Crystal & Symmetry & Functional & Remark & Bulk modulus [GPa] \\
\hline
CaY4Se7 & Cm & PBEsol & - & 64 \\
Cd3 Hg2 Se7 Zn2 & R3m & Stillinger-Weber (force field) & - & 57 \\
Hg1 I3 Sb1 Zn2 & Pm & PET-OMAD-S (machine-learned potential) & - & 15 \\
Cr1 Ru4 V3 & Im-3m & PBEsol & - & 267 \\
Au1 P1 Sr2 & R3m & BLYP & - & 32 \\
In2 La1 Mg1 Zn1 & I4mm & SevenNet-0 (machine-learned potential) & - & 51 \\
Ir1 Ni1 Sr1 & Imma & SevenNet-0 (machine-learned potential) & - & 96 \\
Ge1 Nb1 Ni1 & F-43m & PBEsol & - & 181 \\
H4NF & P63mc & PBEsol & - & 34 \\
Pt3Pd5 & R-3m & PBEsol & - & 237 \\
As5 B2 Ga4 Sb1 & P3m1 & PBEsol & - & 80 \\
Ga2 In1 Se1 Te2 & Cm & rVV10 & - & 24 \\
Be1 Na1 Sb1 & P-6m2 & PET-OMAD-S (machine-learned potential) & - & 34 \\
Ni1 O2 Sn1 & P6_3/mmc & PET-OMat-S (machine-learned potential) & not the ground state & 120 \\
Ba3 O8 Sr1 & Immm & MACE-MPA-0+D3(BJ) (machine-learned potential) & - & 86 \\
Pd3PtAg2Ga2 & I4mm & SevenNet-l3i5 (machine-learned potential) & - & 141 \\